Simulation summary

PET-MAD-S 1.6 (machine-learned potential) predicts that sodium monosilicide (NaSi) (#225) has a relative energy E_rel (reference: C2/c structure) of 1032 meV atom⁻¹.
DFT (PBE) predicts that the iridium nickel silicide IrNi2Si6 (#164) has a ΔH_f of -0.4 eV per atom.
DFT-LDA gives Co2NiSi6 (I4/mmm) (+2% uniaxial strain along [100]) a mean density of states in a window of roughly ±0.2 eV centred on E_F of 0.234 states/eV per atom, a strain energy per atom of 3.697 meV atom⁻¹ and a uniaxial stress (tension positive) of 4.630 GPa.
MACE-MPA-0 (machine-learned potential) predicts that CdB2HfO6 (R-3) has a mean atomic volume of 11 Å3/atom.
PET-OMAD-S (machine-learned potential) predicts that BaLaAl8 intermetallic (#65) has a lowest zone-centre optic mode frequency (negative when imaginary) of 57.49 1/cm.
GLLB-SC gives ordered SnS1.5Se0.5 (#44) (-1.2% uniaxial strain along [100]) (remark: doubtful) a m_h* (harmonic average over directions) of 0.571 m₀.
HSE06@PBE predicts that the lead magnesium sulfide PbMgS2 (#160) (at 6 GPa) has a calculated smallest direct gap of 2.130 eV.
DFT-LDA gives the niobium vanadium oxide NbV3O8 (#65) (+6.75% shear strain between [001] and [100]) a net magnetization of 0.3 μB per atom.